MgPb2SnSe4 (space group C2/m), at 2 GPa / DFT-PBEsol / lowest q = 0 optical phonon frequency ν$_{opt}$ (minus sign if imaginary): 50.84 cm⁻¹